CuNaP2O7 in Cc
functional: r2SCAN
m*_DOS (electrons): 6.5 mₑ
Nc at 300 K: 4.2e+20 cm^-3
energy separation between the two lowest conduction bands: 0.27 eV
hole eff. mass: 4.5 mₑ
hole DOS mass mdh: 6.8 mₑ
effective density of states in the valence band at 300 K: 4.4e+20 cm^-3

U2LaK3S6 in C2/m
functional: r2SCAN+rVV10
m*_DOS (electrons): 0.58 mₑ
Nc at 300 K: 1.1e+19 cm^-3
energy separation to the next conduction band of the same spin: 0.45 eV
E_CBM(opposite spin) − E_CBM: 0.32 eV
hole eff. mass: 2.5 mₑ
hole DOS mass mdh: 6.5 mₑ

SnNpTl2S4 in P2/m
functional: r2SCAN+rVV10
m*_DOS (electrons): 5.9 mₑ
Nc at 300 K: 3.6e+20 cm^-3
energy separation to the next conduction band of the same spin: 0.07 eV
hole eff. mass: 0.39 mₑ
hole DOS mass mdh: 0.46 mₑ
effective density of states in the valence band at 300 K: 7.9e+18 cm^-3

GaMoO4 in I41md
functional: r2SCAN+U
m*_DOS (electrons): 11 mₑ
Nc at 300 K: 9e+20 cm^-3
energy separation to the next conduction band of the same spin: 0.06 eV
hole eff. mass: 6.0 mₑ
hole DOS mass mdh: 15 mₑ
effective density of states in the valence band at 300 K: 1.5e+21 cm^-3

gamma′-GaSe
functional: r2SCAN+rVV10
m*_DOS (electrons): 0.15 mₑ
Nc at 300 K: 1.5e+18 cm^-3
energy separation between the two lowest conduction bands: 1.23 eV
hole eff. mass: 0.36 mₑ
hole DOS mass mdh: 0.68 mₑ
effective density of states in the valence band at 300 K: 1.4e+19 cm^-3
measured: GaSe (phase not stated): hole mass 0.5 m_e (density-of-states, approximate value, p-type, Hall constant)

C8H7N3O3 in Cc
functional: r2SCAN+rVV10
m*_DOS (electrons): 16 mₑ
Nc at 300 K: 1.6e+21 cm^-3
energy separation between the two lowest conduction bands: 0.00 eV
hole eff. mass: 3.6 mₑ
hole DOS mass mdh: 4.9 mₑ
effective density of states in the valence band at 300 K: 2.7e+20 cm^-3

NiAu2(NH3)2(CN)4 in C2/c
functional: r2SCAN+rVV10
m*_DOS (electrons): 1.2 mₑ
Nc at 300 K: 3.4e+19 cm^-3
energy separation to the next conduction band of the same spin: 0.44 eV
hole eff. mass: 0.44 mₑ
hole DOS mass mdh: 2.2 mₑ
effective density of states in the valence band at 300 K: 7.9e+19 cm^-3

V2ThPbO8 in I-4m2
functional: r2SCAN
m*_DOS (electrons): 1.5 mₑ
Nc at 300 K: 4.6e+19 cm^-3
energy separation between the two lowest conduction bands: 0.39 eV
hole eff. mass: 1.3 mₑ
hole DOS mass mdh: 2.0 mₑ
effective density of states in the valence band at 300 K: 7.4e+19 cm^-3

vacancy-ordered double perovskite PdK2Br6
functional: r2SCAN+rVV10
m*_DOS (electrons): 0.83 mₑ
Nc at 300 K: 1.9e+19 cm^-3
energy separation between the two lowest conduction bands: 1.14 eV
hole eff. mass: 1.3 mₑ
hole DOS mass mdh: 5.4 mₑ
effective density of states in the valence band at 300 K: 3.1e+20 cm^-3

CaSn2Te3 in P-3m1
functional: r2SCAN+rVV10
m*_DOS (electrons): 0.30 mₑ
Nc at 300 K: 4.1e+18 cm^-3
energy separation between the two lowest conduction bands: 0.14 eV
hole eff. mass: 0.14 mₑ
hole DOS mass mdh: 0.15 mₑ
effective density of states in the valence band at 300 K: 1.5e+18 cm^-3

Cs2Be2AsP in Cm
functional: r2SCAN+rVV10
m*_DOS (electrons): 2.9 mₑ
Nc at 300 K: 1.3e+20 cm^-3
energy separation between the two lowest conduction bands: 0.19 eV
hole eff. mass: 0.48 mₑ
hole DOS mass mdh: 3.5 mₑ
effective density of states in the valence band at 300 K: 1.6e+20 cm^-3

V4CoCuO12 in P1
functional: r2SCAN+U
m*_DOS (electrons): 9.4 mₑ
Nc at 300 K: 7.2e+20 cm^-3
energy separation to the next conduction band of the same spin: 1.11 eV
hole eff. mass: 20 mₑ
hole DOS mass mdh: 12 mₑ
effective density of states in the valence band at 300 K: 1.1e+21 cm^-3

Ag2(NH3)4SO4 in P-421c
functional: r2SCAN+rVV10
m*_DOS (electrons): 0.85 mₑ
Nc at 300 K: 2e+19 cm^-3
energy separation between the two lowest conduction bands: 0.88 eV
hole eff. mass: 1.3 mₑ
hole DOS mass mdh: 3.3 mₑ
effective density of states in the valence band at 300 K: 1.5e+20 cm^-3

BiOF in Pnma
functional: r2SCAN
m*_DOS (electrons): 0.90 mₑ
Nc at 300 K: 2.1e+19 cm^-3
energy separation between the two lowest conduction bands: 0.47 eV
hole eff. mass: 3.4 mₑ
hole DOS mass mdh: 5.2 mₑ
effective density of states in the valence band at 300 K: 2.9e+20 cm^-3

CrKP2Se4S3 in C2
functional: r2SCAN+rVV10
m*_DOS (electrons): 5.4 mₑ
Nc at 300 K: 3.2e+20 cm^-3
energy separation to the next conduction band of the same spin: 0.05 eV
hole eff. mass: 4.5 mₑ
hole DOS mass mdh: 3.9 mₑ
effective density of states in the valence band at 300 K: 2e+20 cm^-3

C8H8N2OS in P-1
functional: r2SCAN+rVV10
m*_DOS (electrons): 9.4 mₑ
Nc at 300 K: 7.2e+20 cm^-3
energy separation between the two lowest conduction bands: 0.13 eV
hole eff. mass: 2.7 mₑ
hole DOS mass mdh: 4.2 mₑ
effective density of states in the valence band at 300 K: 2.1e+20 cm^-3